{"formula": "elementary step acacH* → acac* + H* on the (10-11) surface of ruthenium", "case": "Hacac: acetylacetone (enol), acac: acetylacetonate", "xc": "rev-vdW-DF2", "remark": "not checked against measurements", "surface reaction energy ΔE, each adsorbate in its own cell [eV]": -0.87}
{"formula": "amorphous Si3N4 with 4.3 NH2 and 4.3 NH per nm²", "case": "reaction NH2* + MeSO3H → O3SMe* + NH3 (MeSO3H = methanesulfonic acid), 1.16 nm² cell", "xc": "HSE06-D3(BJ)//r2SCAN+rVV10", "remark": "not checked against measurements; its edge-sharing tetrahedra may be unusually reactive; one patch of a glass that a learned potential made; the slab has a lower form", "ΔE_rxn (separated reactants → adsorbed products) [eV]": -1.43, "reaction energy including product desorption, relative to the separated reactants [eV]": -1.08, "reaction energy for desorption of the gaseous product [eV]": 0.35}
{"formula": "SiClCH3* → SiCH3* + Cl* on Mo(110)", "xc": "rev-vdW-DF2", "remark": "not checked against measurements", "surface reaction energy ΔE, each adsorbate in its own cell [eV]": -1.65}
{"formula": "CH3C(NH)NH2* → CH3C(N)NH2* + H* on Co(0001)", "xc": "r2SCAN+rVV10//rev-vdW-DF2", "remark": "not checked against measurements", "surface reaction energy ΔE, each adsorbate in its own cell [eV]": -0.70}
{"formula": "CF2C(O)CHC(CF)O* → CC(O)CHC(CF2)O* + F* on Cu(111)", "xc": "optB88-vdW//rev-vdW-DF2", "remark": "not checked against measurements", "surface reaction energy ΔE, each adsorbate in its own cell [eV]": -0.30}
{"formula": "AlHF2* → AlHF* + F* on W(110)", "xc": "r2SCAN+rVV10//rev-vdW-DF2", "remark": "this method puts whole depositions too far uphill", "surface reaction energy ΔE, each adsorbate in its own cell [eV]": 0.32}
{"formula": "a-HfO2 slab with 6.7 surface OH per nm²", "case": "reaction O-H* + Hf(NMe2)4 → O-Hf(NMe2)3* + HNMe2 (Hf(NMe2)4 = tetrakis(dimethylamido)hafnium) at a full inhibitor layer of methanesulfonic acid (bound by MeSO3H + OH* → CH3SO3* + H2O; 4.2 per nm²), less one molecule per cell,, lateral cell area: 1.19 nm²", "xc": "ωB97M-V//r2SCAN+rVV10", "remark": "not checked against measurements; one patch of a glass that a learned potential made; the reference layer relaxed to a lower form", "ΔE_rxn (separated reactants → adsorbed products) [eV]": -0.98}
{"formula": "otherwise H-covered Si(001) with a (2×1) reconstruction", "case": "reaction PH2* + H* → PH* + H2(g) (elimination from an adsorbed fragment; the group's H leaves with the other site's H, and its P atom bonds to that site) at neighbouring atoms of two dimers in one row (Si-PH2 and Si-H), 2.36 nm² slab cell", "xc": "r2SCAN+rVV10", "remark": "not checked against measurements", "reaction energy to the separated products [eV]": 1.61, "pre-desorption reaction energy (to adsorbed products) [eV]": 1.56, "energy cost of desorbing the gaseous product from the surface [eV]": 0.05}
{"formula": "CH2COH* → CHCOH* + H* on Rh(111)", "xc": "r2SCAN+rVV10//rev-vdW-DF2", "remark": "not checked against measurements; the slab's lower magnetic state isn't used", "surface reaction energy ΔE, each adsorbate in its own cell [eV]": -0.51}
{"formula": "the reaction Ti(CH3NCH2)(N(CH3)2)* → Ti(N(CH3)2)* + CH3NCH2* on Si/Ti-terminated C54-TiSi2(131) (axes a < b < c)", "xc": "optB88-vdW//rev-vdW-DF2", "remark": "this method puts whole depositions too far uphill", "surface reaction energy ΔE, each adsorbate in its own cell [eV]": 0.96}
{"formula": "cyclo[CCCH2CHCCCHCH2]* → CCHCH2CCCH2CHC* on Ir(211)", "xc": "RPBE//rev-vdW-DF2", "remark": "not checked against measurements", "surface reaction energy ΔE, each adsorbate in its own cell [eV]": -0.13}
{"formula": "a-TiO2 slab with 4.1 surface OH per nm²", "case": "reaction O-H* + HfCp2Me2 → O-Hf(C5H5)2Me* + CH4 (HfCp2Me2 = bis(cyclopentadienyl)dimethylhafnium), lateral cell area: 1.46 nm²", "xc": "optB88-vdW//r2SCAN+rVV10", "remark": "not checked against measurements; one patch of a glass that a learned potential made", "ΔE_rxn (separated reactants → adsorbed products) [eV]": -3.32, "reaction energy including product desorption, relative to the separated reactants [eV]": -3.00, "reaction energy for desorption of the gaseous product [eV]": 0.32}
{"formula": "a-SiO2 slab with 4.1 surface OH per nm²", "case": "reaction O-H* + Ru(tmm)(CO)3 → O-Ru(CO)3(tmm·H)* (Ru(tmm)(CO)3 = tricarbonyl(trimethylenemethane)ruthenium) at a full inhibitor layer of butyl(dimethylamino)dimethylsilane (bound by SiMe2(nBu)(NMe2) + H* → SiC6H15* + C2H7N; 2.1 per nm²), less one molecule per cell,, lateral cell area: 1.45 nm²", "xc": "ωB97M-V//r2SCAN+rVV10", "remark": "not checked against measurements; one patch of a glass that a learned potential made; the slab has a lower form", "ΔE_rxn (separated reactants → adsorbed products) [eV]": -0.77}
{"formula": "reaction Al(CH3CH(CH2)CH3)2(N(CH3)2)* → Al(CH3CH(CH2)CH3)(N(CH3)2)* + CH3CH(CH2)CH3* on Al-terminated Al3Ti(110)", "xc": "optB88-vdW//rev-vdW-DF2", "remark": "this method puts whole depositions too far uphill", "surface reaction energy ΔE, each adsorbate in its own cell [eV]": -0.25}
{"formula": "scission of chemisorbed CH3CHCH2 into adsorbed CH3CHCH and adsorbed H on CsCl-type RuSi(110) with Ru/Si termination", "xc": "r2SCAN+rVV10//rev-vdW-DF2", "remark": "not checked against measurements", "surface reaction energy ΔE, each adsorbate in its own cell [eV]": 0.15}
{"formula": "the reaction SiCl2F2* → SiClF2* + Cl* on Si-terminated Mo3Si(110)", "xc": "r2SCAN+rVV10//rev-vdW-DF2", "remark": "not checked against measurements", "surface reaction energy ΔE, each adsorbate in its own cell [eV]": -0.89}
{"formula": "a-Ta2O5 slab with 4.7 surface OH per nm²", "case": "reaction [C2H3O2]* + MoCl5 → Cl* + [C2H3O2]MoCl4* at a full inhibitor layer of acetic acid (bound by AcOH + OH* → C2H3O2* + H2O; 3.9 per nm²), lateral cell area: 1.27 nm²", "xc": "rev-vdW-DF2//r2SCAN+rVV10", "remark": "not checked against measurements; in the adsorbed product the ligand only bridges to the surface; one patch of a glass that a learned potential made; other bonds change too; the slab has a lower form", "ΔE_rxn (separated reactants → adsorbed products) [eV]": -1.33}
{"formula": "clean Si(001)-2×1 with one As atom at the nearest top-layer site of the same type, not bonded to the site", "case": "reaction PH3(g) → PH2* + H* (dissociative adsorption) at the two atoms of one dimer (bare Si and bare Si), 2.36 nm² slab cell", "xc": "r2SCAN+rVV10", "remark": "not checked against measurements", "energy change on going from the separated reactants to the product [eV]": -2.43}
{"formula": "hydrogenated amorphous silicon nitride (SiN:H) with 20% H (modelled as Si44N62H26)", "case": "reaction Si-H + HBr → Si-Br + H2 of one molecule with one Si-H bond, mean over 3 typical bonds", "xc": "PBE0-D3(BJ) on r2SCAN+rVV10 geometries", "remark": "the same calculation in r2SCAN+rVV10 missed its lab check on reaction energies; the glass is a bond-switching model; many such bonds gave no path", "energy of reaction (referenced to the free gas and pristine glass, with the byproduct desorbed to the gas phase, negative when favorable) [eV]": -0.12}